Computed values

At the r²SCAN+rVV10 level, pristine CoSi2(111) slab with Si-Co-Si trilayer termination after N adsorption at 0.9 per nm² (1.10 nm² supercell) (remark: a rebuilt layer, which a real surface needn't reach; r2SCAN+rVV10's magnetism here may be an artefact) shows a mean QTAIM charge of added N bound to 1 Co and 3 Si of -2.08 e, a mean length of the N–Si bonds of added N bonded to 1 Co and 3 Si of 1.901 Å and a mean d(N–Co) for added N coordinated to 1 Co and 3 Si of 1.868 Å.

According to HSE06 on r²SCAN geometries, a Ga atom (bonded to 4 O at 1.79 to 1.89 Å) in amorphous 2:3:1 indium-gallium-zinc oxide (defect-free, melt-quenched sample 8) (remark: such values missed their lab check; a learned potential made the glass) has a ⁷¹Ga quadrupole coupling constant (C_Q) of 17.2 MHz.